rev-vdW-DF2 run on tetragonal Ta2Se (space group P4/nmm) finished: D(E) averaged from about 0.4 eV below to about 0.4 eV above EF = 0.599 states/eV per atom